Crystal; Case; Method; Remark; Free-energy change ΔG from reactants to products at 25 °C [kJ mol⁻¹]
aqueous-phase reaction between H₂O and GeHF₂(SiH₃) forming GeHF₂(OH) and SiH₄; undissociated molecules at 1 mol/L in pure water, no explicit solvent; ωB97M-V/C-PCM//B3LYP-D4; checked against only a few measurements; -31.9